Formula & System & Theory & Remark & Harmonic wavenumber of the lowest mode in the band [cm^-1] & Highest harmonic frequency in the band [cm^-1] \\
\hline
a-SiO2 terminated by OH at an areal density of 4.1 nm⁻² & band of the Si-O stretch of O bonded to Mo and Si (mixed with the Si-O stretch of OH bonded to Si; 2 modes per cell) at the reacting site after the step O-H* + (O)2MoCl3* → (O)3MoCl2* + HCl (earlier: MoCl5 binds at O-H and loses Cl as HCl, then the grafted group loses Cl as HCl to another O-H), 1.5 nm² per periodic cell & r2SCAN+rVV10 & such values missed their lab check in r2SCAN+rVV10; one small patch, and a learned potential made the glass; the product may have lower forms & 941 & 950 \\